Simulation summary

4H-SiC, substitutional S on the C site next to substitutional vanadium on the Si site, 4H host, 0 charge state, spin-3/2 center at quasi-cubic C and Si sites, symmetry close to Cs
functional: HSE06
total spin population on the C atoms: 0.27 electrons
total spin population on the S atoms: 0.07 electrons
total spin population on the Si atoms: 0.39 electrons
total spin population on the V atoms: 2.27 electrons

(110) RuAl with 4.0 Cl nm⁻² on its terrace, etch step *RuCl + *Cl → RuCl2(g) (the Ru is an adatom, and takes Cl from the terrace), surface unit cell of 1.00 nm²
functional: RPBE//r²SCAN+rVV10
remark: not checked against measurements; its electronic state is in doubt; r2SCAN+rVV10's magnetism here may be an artefact; the product is barely a minimum
ΔE_rxn (to adsorbed products): 0.59 eV

a-CaMgSi2O6, reaction Mg-O + HF → Mg-F + H-O of one molecule with one Mg-O bond, for cleavage of one typical Mg–O bond of length 2.14 Å, Mg center bound to 4 O, departing O bound to 1 Si and 3 Mg, angles at O of 88°, 116° and 133° to the bond
functional: r²SCAN on r²SCAN+rVV10 geometries
remark: the same calculation in r2SCAN+rVV10 missed its lab check on reaction energies; a learned potential made the glass; other bonds change too; the search is unsure in glasses with a metal; the molecule falls apart with no barrier
energy of the product minus that of the free molecule plus the empty glass: -0.74 eV

bare CoSi2(111), ending in a Si-Co-Si trilayer, ordered monolayer of the phosphonic acid C6H7O3P (R-PO(OH)2 → RPO3H* + ½ H2, R = phenyl), 4.1 molecules per nm², 2 per cell
functional: BEEF-vdW on rev-vdW-DF2 geometries
remark: not checked against measurements
work function of the bare surface: 5.37 eV

a-SiO2 (4.1 OH/nm²), band of the skeletal bend at C bonded to three C and Ru (mixed with the antisymmetric Ru-C stretch of CH bonded to two C and Ru; one mode per cell) at the reacting site before the step O-H* + O-Ru(EtCp)* → (O)2Ru* + EtCpH (earlier: Ru(EtCp)(dmpd) binds at O-H and loses dmpd as Hdmpd; dmpd = 2,4-dimethylpentadienyl), 1.5 nm² supercell
functional: PBEsol
remark: such values missed their lab check in r2SCAN+rVV10; one small patch, and a learned potential made the glass
ν̃_harm: 587 cm⁻¹

tetragonal HfSiO4 (space group I41/amd), substitutional vanadium on the Si site, using elemental reference phases for the atomic chemical potentials
functional: rev-vdW-DF2 with HSE06 band edges
remark: not checked against measurements
E_form (E_F at midgap): 2.32 eV
equilibrium charge state for a mid-gap Fermi level: 1 e

product adduct in the gas-phase ligand-exchange reaction of WO2(CH3)Cl with Al(CH3)3 to give WO2(CH3)2 and Al(CH3)2Cl, singlet spin state
functional: PW6B95-D3(BJ)//ωB97X-D3(BJ)
remark: not checked against measurements
H − H(separated reactants) at 298 K: -172.9 kJ mol⁻¹

Ta,N-codoped monoclinic ZrO2 (P21/c) with Ta on 6.25% of cation sites and N on 3.12% of anion sites, stress-free, Zr30Ta2O62N2 SQS supercell, one configuration
functional: HSE06 on r²SCAN+rVV10 geometries
remark: not checked against measurements
relative energy with respect to the ferroelectric Pca2_1 phase: -69.4 meV per formula unit

amorphous Ti72N18O10, melt-quenched
functional: PBEsol
remark: a learned potential made the glass
typical O–O NN distance: 3.22 Å
characteristic distance from O to its nearest N neighbour: 3.10 Å
characteristic distance from O to its nearest Ti neighbour: 1.99 Å
typical N–N NN distance: 2.96 Å
characteristic distance from N to its nearest Ti neighbour: 2.00 Å
typical Ti–Ti NN distance: 2.67 Å

gas-phase ligand exchange Rh(C2H4)2(acac) + SiH2Cl2 → Rh(C2H4)2Cl + SiH2ClOC(CH3)(CHC(CH3)(O)), acac: acetylacetonate
functional: ωB97M-V//ωB97X-D3(BJ)
ratio of the Eckart tunneling-corrected to the uncorrected rate constant for the highest TS at 100 °C: 1
ratio of the Eckart tunneling-corrected to the uncorrected rate constant for the highest TS at 200 °C: 1
ratio of the Eckart tunneling-corrected to the uncorrected rate constant for the highest TS at 300 °C: 1
ratio of the Eckart tunneling-corrected to the uncorrected rate constant for the highest TS at 400 °C: 1

cubic Mo (space group Im-3m), Zn randomly substituted for Mo, defect-to-lattice-site ratio 3.0:100
functional: PBEsol
mass per unit volume: 10.4 g/cm3
ΔV/V_0 vs. the defect-free crystal with equal site count (uncertainty ≥ 0.5 percentage points): -0.3 %

clean monoclinic ZrO2(-111) surface, P atom (in Cl2P; bonded to 2 Cl, and to O of the surface) of reacted PCl3 (split into Cl2P (on O and Zr) and Cl (on Zr)), surface concentration Γ = 0.75 nm⁻²
functional: r²SCAN ΔSCF on r²SCAN+rVV10 geometries
remark: not checked against measurements; other products may be lower
P 2p3/2 CLS relative to P coordinated to 3 Cl in an isolated PCl3 molecule: -1.50 eV
P 2p3/2 initial-state shift vs. P bound to 3 Cl in PCl3(g): -0.11 eV
core-hole screening part of the P 2p3/2 CLS relative to P coordinated to 3 Cl in an isolated PCl3 molecule: -1.39 eV

Al(N(CH3)2)(hfac) adsorbed on Al/Cu-terminated θ-CuAl2(101), hfac: hexafluoroacetylacetonate
functional: optB88-vdW//rev-vdW-DF2
remark: the same calculation in rev-vdW-DF2 missed its lab check
E_f relative to solid Al and gas-phase CH4, NH3, H2O, HF and H2 molecules: 6.61 eV

the gas-phase dissociative electron attachment e⁻ + TeCl(OtBu) → TeCl + OtBu⁻
functional: PBE0-D3(BJ)//ωB97X-D3(BJ)
remark: not checked against measurements
thermochemical reaction threshold ΔE(0 K): 0.55 eV

rutile MgF2 (space group P42/mnm), interstitial Pt
functional: HSE06
remark: a further charge may be stable; a lower state may be missing; the carriers may be the host's own; a charge may not be stable; this method missed its lab check
highest thermodynamically stable charge state: 4 e

amorphous Ga2O3, O atom (neighbours Ga at 1.82 Å (which has 5 O), Ga at 1.92 Å (5 O), Ga at 1.98 Å (5 O); 2.2 Å from the defect) at an O vacancy (charge 0; the missing O was bonded to 3 Ga; nearest metals Ga at 1.4 Å, Ga at 1.5 Å, Ga at 2.8 Å, Ga at 3.2 Å and Ga at 3.3 Å)
functional: r²SCAN ΔSCF
remark: not checked against measurements; a learned potential made the glass
E_B(O 1s) − ⟨E_B(O 1s, defect-free film)⟩: 0.41 eV

reaction 1/14 Mo5Si3(s) + Si2Cl6(g) → 5/14 MoSi2(s) + 3/2 SiCl4(g)
functional: optB88-vdW//rev-vdW-DF2
remark: not checked against measurements
electronic energy of reaction: -0.25 eV
free energy change of the reaction at 200 °C, 1 bar of each gas: -0.50 eV
free energy change of the reaction at 300 °C, 1 bar of each gas: -0.55 eV
free energy change of the reaction at 400 °C, 1 bar of each gas: -0.59 eV

Ga-Zn-O in the amorphous phase (Ga:Zn at. ratio 5:1), O atom (bonded to 2 Ga and 1 Zn; 2.88 Å from the defect) at an O vacancy (charge 0; the missing O was bonded to 3 Ga; nearest metals Ga at 1.5 Å, Ga at 1.7 Å, Ga at 2.9 Å, Ga at 3.0 Å and Zn at 3.5 Å)
functional: r2SCAN
remark: not checked against measurements; a learned potential made the glass; with the core hole its sign may differ
initial-state contribution to the O 1s binding energy shift from the average over O atoms in the defect-free film: -0.39 eV
initial-state ΔBE(O 1s) vs. the same atom without the defect: 0.19 eV

the reaction CO2* → CO* + O* on Ru(10-15) precovered with 8.9 O per nm², 1.35 nm² cell
functional: optB88-vdW//rev-vdW-DF2
remark: the same calculation in rev-vdW-DF2 missed its lab check on clean surfaces' barriers; the layer rearranges into a higher form than its reference, and a lower one may exist; the barrier may be too high, as the path starts above the reactants' lowest state; the search may have missed a lower arrangement of the layer
reverse activation barrier from the separately adsorbed products: 0.88 eV

acetylacetone (enol) adsorbed on bare tetragonal SrTiO3(001), SrO-ended, coverage 0.83 × 10¹⁴ cm⁻², molecular state
functional: r²SCAN+rVV10
remark: the real surface's reconstruction is left out; at best metastable, as a reacted form is lower in r2SCAN+rVV10; a bond of the surface opens
deformation energy of the surface: 1.14 eV
adsorbate deformation energy: 2.48 eV
interaction energy (E_int) of the distorted fragments, adsorbate and surface: -5.52 eV
E_c^nl contribution to E_ads: -0.42 eV

self-trapped holes (a peroxide at charge +2) in amorphous Ga-Zn oxide (Ga:Zn = 1:5), on atoms within a few Å of an O at the valence-band top, original O–Zn bond lengths 1.90, 1.98, 1.98, 2.01 Å, E_F at the conduction band bottom, relative to the defect-free film
functional: HSE06 (relaxed in HSE06)
remark: a learned potential made the glass; not checked against measurements, and a related check on crystals missed; one site in one model; includes a lasting rearrangement of the glass
defect formation energy E^f[X^q] for q = +1: 2.04 eV

the aqueous cleavage of the Si-O bond of Si(OH)3-OC2H5 (a cluster model of deposited SiO2) by water, 3 further explicit waters, in pure water, associative path
functional: ωB97M-V/SMD//B3LYP-D4
remark: this method missed its lab check
electronic energy of the reactant complex relative to the isolated reactants: -44.6 kJ mol⁻¹
electronic energy of TS1 (Si–O bond formation) relative to the isolated reactants: 1.1 kJ mol⁻¹
E_el(INT1, adduct) − E_el(separated reactants): -3.2 kJ mol⁻¹
electronic energy of the second saddle point (2 H transferred) relative to the separated-reactant asymptote: 31.5 kJ mol⁻¹
electronic energy of the second intermediate (adduct) relative to the isolated reactants: 24.1 kJ mol⁻¹
electronic energy of the third transition state (2 hydrogen transfers) with respect to the isolated reactants: 29.0 kJ mol⁻¹

Ga-Zn-O in the amorphous phase (Ga:Zn at. ratio 1:1), Zn atom (bonded to 4 O; 3.24 Å from the defect) at an O vacancy holding one H (charge -1; as H on metal; the missing O was bonded to 1 Ga and 3 Zn; nearest metals Ga at 1.8 Å, Zn at 2.6 Å, Zn at 2.6 Å, Zn at 2.7 Å and Ga at 2.8 Å)
functional: r2SCAN
remark: such values missed their lab check; a learned potential made the glass; metals trap two of the electrons; includes a lasting rearrangement of the glass; the sign means little, as η is near 1
⁶⁷Zn NMR quadrupolar coupling parameter C_Q: -15.4 MHz
electric field gradient asymmetry parameter: 0.96

rutile GeO2 (space group P42/mnm), substitutional Ir on the Ge site, growth conditions chosen to minimise the dopant's formation energy, chemical potentials of -0.66 eV (Ir) and -3.25 eV (Ge) referenced to the elements
functional: r²SCAN with HSE06 band edges
remark: not checked against measurements
defect formation energy of the +2 charge state for E_F at the valence band edge: -1.43 eV
defect formation energy of the +1 charge state for E_F at the valence band edge: -1.02 eV
defect formation energy of the 0 charge state for E_F at the valence band edge: 0.69 eV
defect formation energy of the -1 charge state for E_F at the valence band edge: 3.76 eV
E_form (E_F at midgap): 0.69 eV

In-Zn-O in the amorphous phase (In:Zn at. ratio 1:3), O atom (bonded to 4 Zn; 3.18 Å from the defect) at an O vacancy with one H 3.2 Å away (charge -1; as H on metal; the missing O was bonded to 4 Zn; the metals nearest to the vacant site are Zn at 1.5 Å, Zn at 1.6 Å, Zn at 2.0 Å, Zn at 2.7 Å and Zn at 3.2 Å)
functional: HSE06 on r²SCAN geometries
remark: such values missed their lab check; a learned potential made the glass; it may ionize in a larger cell; metals trap two of the electrons, and in HSE06 such forms are almost never as stable as charge +1
¹⁷O quadrupole coupling C_Q (eQV_zz/h): -2.56 MHz

Bi interstitial in a-Ru37Ta37N26, largest interstitial voids as initial sites, relaxed, arithmetic mean over sites
functional: RPBE on r²SCAN geometries
remark: the same calculation in r2SCAN missed its lab check; a learned potential made the glass; single hops understate the barrier to diffusion
energy barrier of the most facile single hop: 3.27 eV
dissolution energy at the saddle point of the lowest-barrier hop, relative to bulk Bi: 5.90 eV

In on Hf's site near the interface of amorphous HfO2 on amorphous InGaZn4O7, 6.0 Å into the amorphous HfO2 from interface 2, at a site bonded to 6 O, Fermi level at the VBM of amorphous InGaZn4O7, against tetragonal In and hcp Hf
functional: HSE06
remark: one site in one model; a hybrid's energy for a metal is a doubtful reference; not checked against measurements
E^f (q = +1): 6.14 eV
E^f (q = 0): 8.21 eV
E^f (q = -1): 9.49 eV

N occupying a lattice site of Si with additional H near the interface between a film of HfO2 and its Si(001) substrate, 2.1 Å deep in Si, interface 1, top HfO2/Si(001) interface
functional: r2SCAN
remark: one site in one model; includes a wider rearrangement of the stack; not checked against measurements
energy change on passivation, with atoms exchanged with H2 molecules and the Fermi level at the centre of the silicon band gap (negative if energy is released): -0.78 eV

V_O near the interface of amorphous SiO2 deposited on monolayer MoS2, 4.5 Å into the amorphous SiO2 from interface 1, total charge +1, reaction: Si-H-Si → Si-Si + H on a nearby anion
functional: HSE06+D3(BJ) + transition-state theory with a kT/h prefactor
remark: one path at one site in one model; not checked against measurements
log10 k_f (k_f in s⁻¹, ZPE-corrected) at 125 °C: -12.0
log10 k_f (k_f in s⁻¹, ZPE-corrected) at 400 °C: -1.6

amorphous In-Ga-Zn oxide (In:Ga:Zn = 3:2:1), O atom (neighbours Ga at 1.88 Å (which has 4 O), Ga at 2.02 Å (5 O), In at 2.28 Å (6 O), In at 2.49 Å (6 O)), defect-free, quenched sample 3
functional: r²SCAN ΔSCF
remark: not checked against measurements; a learned potential made the glass
E_B(O 1s) − ⟨E_B(O 1s, defect-free film)⟩: 0.05 eV

gaseous LaCl2(OSiMe3), name: dichloro(trimethylsiloxo)lanthanum
functional: binary-encounter-Bethe (BEB) theory on G0W0 levels//ωB97X-D3(BJ)
remark: not checked against measurements
maximum total ionisation cross section by electron impact: 27.1 Å²
electron energy at the peak of the ionisation cross section: 70 eV

monoclinic HfO2 (space group P21/c), La–W defect pair (La_{Hf}–W_{Hf}), charge +2, spin 1/2, about C1 symmetry, nucleus: O with 2 Hf at 2.04 to 2.08 Å, 1 O at 2.09 Å and 1 La at 2.36 Å, 2.09 Å from the atom with the most spin
functional: HSE06
p contribution to the site's PAW-sphere spin magnetisation: 0.387 electrons